Calculated properties

| Compound | Symmetry | Case | Method | VBM depth below vacuum [eV] |
|---|---|---|---|---|
| In2Sc2YN5 (010) | Imm2 | 4.6-Å-thick slab | PW91 | 3.9 |